DFT results

crystal & space group & system & theory & remark & result & experimental value \\
\hline
Ru$_{3}$Ge & P6$_{3}$/mmc & - & HSE06 & - & atomic volume 13.5 Å³ per atom & - \\
Bi$_{2}$Sb$_{2}$Te$_{3}$ & R$\bar{3}$m & (11$\bar{2}$0) face, 8.7 Å slab & MS-B86bl & - & valence band maximum below the vacuum level 4.30 eV & - \\
YPt$_{2}$Cu & P4/mmm & - & optB88-vdW & - & mean density of states in a window of roughly ±0.4 eV centred on E$_{F}$ 0.170 states/eV per atom & - \\
RuRh$_{3}$ & P4/mmm & - & SevenNet-0 (machine-learned potential) & - & lowest zone-center optical phonon frequency (negative if imaginary) 75.17 cm⁻¹ & - \\
Ni$_{3}$Cu$_{3}$Al$_{2}$ & R3m & Pt at the Cu position (next to 4 Al, 1 Cu and 3 Ni), 1/12 substitution & r²SCAN+SOC & - & mean density of states in a window of roughly ±0.4 eV centred on E$_{F}$ 0.529 states/eV per atom & - \\
Co (cobalt) & P6/mmm & (0001) face, 5.6 Å slab & HSE06 & doubtful: it includes the strain energy of another functional's geometry & surface energy 1.34 J/m2 & Co (phase not stated): mean surface energy = 2.282 J/m² (high temperature, printed temperature unit doubtful) \\
K2NiF4-type strontium orthotitanate & - & Cu at the Ti position, 1/5 substitution & HSE06 & doubtful: it includes the strain energy of another functional's geometry & substitution energy E$_{sub}$ 10.94 eV & - \\
K$_{2}$NiPbN$_{6}$O$_{12}$ & Fm$\bar{3}$ & Se at the N position, 1/12 substitution & r²SCAN+rVV10 & - & calculated maximum bandgap in the neighbourhood of the Fermi energy 0.958 eV; calculated gap between the highest occupied and lowest unoccupied levels 0.958 eV & - \\
SrS$_{3}$ (strontium trisulfide) & P$\bar{4}$2$_{1}$m & - & LDA & - & hole effective mass (harmonic mean over directions) 1.023 mₑ & - \\
Nb$_{6}$WRh & I4/mmm & (100) face, 11.4 Å slab & HSE12 & - & calculated band gap E$_{g}$ 0.00 eV & - \\
Pt2AgGa2 & P4/mbm & (101) surface, 10.5 Å film & HSE06 & - & WF 4.50 eV & - \\
Mg$_{9}$In$_{2}$Sn & P4/mmm & - & HSE06 & - & mean density of states in a window of roughly ±0.4 eV centred on E$_{F}$ 0.351 states/eV per atom & - \\
Hf$_{3}$TiPt$_{6}$Ni$_{6}$ & Fmm2 & - & MACE-MPA-0 (machine-learned potential) & - & arithmetic mean of the Voigt and Reuss shear moduli 105.8 GPa; Hill-averaged Young's modulus 273.0 GPa; max. Γ phonon freq. (computed cell) 223.9 cm⁻¹; excess enthalpy over a mechanical mixture of Pmmm Ti$_{2}$Pt$_{3}$Ni$_{3}$ and Pmmm Hf$_{2}$Pt$_{3}$Ni$_{3}$ 6.687 meV/atom; ν$_{VRH}$ 0.290; isotropic aggregate V$_{P}$ 4.866 km s⁻¹ & - \\
YMn3Al4O12 & Im-3, cubic & zinc dopant on a manganese site (Zn_Mn), 1 in 6 & r2SCAN & not the ground state; doubtful & net spin magnetic moment per cell 19 Bohr magnetons & - \\
TiSi$_{3}$C$_{4}$ & Cm & - & r2SCAN & - & formation energy -0.26 eV/atom & - \\
α-cristobalite germanium dioxide & P4$_{1}$2$_{1}$2 & (100) face, 10.0 Å slab & r²SCAN+rVV10 & - & surface energy 0.65 J/m2 & - \\
Ru$_{2}$B$_{3}$ & P6$_{3}$/mmc & - & r2SCAN & - & mean density of states in a window of roughly ±0.4 eV centred on E$_{F}$ 0.189 states/eV per atom & - \\
Pb$_{3}$SnTe$_{4}$ & Cmmm & - & HSE06 & - & calculated maximum bandgap in the neighbourhood of the Fermi energy 0.733 eV; calculated gap between the highest occupied and lowest unoccupied levels 0.733 eV & - \\
GaB$_{4}$As$_{5}$ & Imm2 & (100) face, 5.2 Å slab & HISS & - & conduction band minimum below the vacuum level 5.44 eV & - \\
CaCu$_{2}$P$_{2}$ & P4/nmm & neutral Ca on the Cu site (5-fold site), pure-element reservoirs, 30-atom supercell & PBEsol & doubtful: the cell, or its vacuum, may be too small for this result & defect formation energy 1.06 eV & - \\
YCrO4 & I41/amd & - & BLYP & - & mean density of states in a window of roughly ±0.4 eV centred on E$_{F}$ 0.405 states/eV per atom; degree of spin polarisation around E$_{F}$ 95.28 %; maximum spin magnetic moment on a single atom 0.900 Bohr magnetons & - \\
alpha-molybdenum diboride & P6/mmm & C at the B position, 1/16 substitution & TPSS & - & mean density of states in a window of roughly ±0.4 eV centred on E$_{F}$ 0.464 states/eV per atom & - \\
MgAu14Al & P4/mmm & Pt substituting for Au (site 4 of 5), 1 in 28 & LDA & - & mean density of states in a window of roughly ±0.4 eV centred on E$_{F}$ 0.323 states/eV per atom & - \\
KBH4 & P42/nmc & (001) surface, 13.0 Å film & PBEsol+D3(BJ) & doubtful: it includes the strain energy of another functional's geometry & surface energy 0.28 J/m2 & - \\